Ga6P3Sb2As (space group Cm, #8) | LDA (remark: doubtful: the gap is so narrow that the bands may be inverted) | hole effective mass m_h* harmonically averaged over directions 0.121 mₑ
HgLiRbSe2 (space group I-4m2, #119) | TASK | hole effective mass m_h* harmonically averaged over directions 0.591 mₑ
BiLi2K (space group R-3m, #166) | PBEsol (remark: doubtful: the gap is so narrow that the bands may be inverted) | hole effective mass m_h* harmonically averaged over directions 0.135 mₑ
Mg2Ge2P3Sb (space group C2) | PBEsol | hole effective mass m_h* harmonically averaged over directions 0.213 mₑ | Voigt–Reuss–Hill shear modulus 25.75 GPa | E_Hill 67.52 GPa | Hill-averaged Poisson ratio 0.311 | polycrystalline longitudinal sound velocity 5.142 km/s
BeTlAlSe4 (space group I-4) | BEEF-vdW | hole effective mass m_h* harmonically averaged over directions 0.301 mₑ | Voigt–Reuss–Hill shear modulus 21.48 GPa | E_Hill 53.83 GPa | elastic stiffness c11 54.13 GPa | elastic stiffness c12 23.46 GPa
CdSc2O4 (space group R3m, #160) | PBEsol (remark: doubtful: two programs disagree under PBEsol) | hole effective mass m_h* harmonically averaged over directions 1.343 mₑ
AgNaCdSiS4 (space group I-4) | r2SCAN | hole effective mass m_h* harmonically averaged over directions 1.264 mₑ
AlPtTa (space group F-43m, #216) | r2SCAN (remark: doubtful) | hole effective mass m_h* harmonically averaged over directions 0.254 mₑ
Mg5S2SeTe2 (space group R3m, #160) | rMS-RPBEl | hole effective mass m_h* harmonically averaged over directions 0.544 mₑ
MgHgCd2Se4 (space group Pmm2, #25) | PBEsol (remark: doubtful) | hole effective mass m_h* harmonically averaged over directions 0.158 mₑ
LiCd2InTe4 (space group I-42m) | AM05 | hole effective mass m_h* harmonically averaged over directions 0.329 mₑ
Sr2ScTaO6 (space group P4/mmm) | r2SCAN+D3(BJ)-ATM (remark: doubtful) | hole effective mass m_h* harmonically averaged over directions 0.791 mₑ
ZrSrO2S (space group P4mm, #99) | rSCAN | hole effective mass m_h* harmonically averaged over directions 1.065 mₑ
Ga2AlSbO7 (space group Cm, #8) | r2SCAN+D3(BJ) | hole effective mass m_h* harmonically averaged over directions 3.540 mₑ
LiRbGeF6 (space group P312, #149) | r2SCAN (remark: doubtful) | hole effective mass m_h* harmonically averaged over directions 8.227 mₑ
In3AlCa2O8 (space group Pm, #6) | rMS-RPBEl (remark: doubtful) | hole effective mass m_h* harmonically averaged over directions 2.252 mₑ